Computed values

BeHgMg2S4 in R3m, No. 160 by PET-OMat-S (machine-learned potential) -> lowest optical phonon frequency at Γ (imaginary shown as negative) 17.63 cm^-1
Ge9Si7 in P3m1, No. 156 by PET-OMat-S (machine-learned potential) -> lowest optical phonon frequency at Γ (imaginary shown as negative) 38.34 cm^-1